Simulation summary

compound  symmetry  system  functional  ionization potential [eV]  experiment
(001) NaCl-type barium monoselenide surface  -  6.7 Å thin film  PBE0@PBE  5.18  BaSe (cubic, Fm-3m): ionisation energy = 4.7 eV (298 K, photoelectric threshold)
(100) ordered AgAl0.5Ga0.5AsI surface  C2  15.3 Å thin film  PBEsol+D3  4.76  -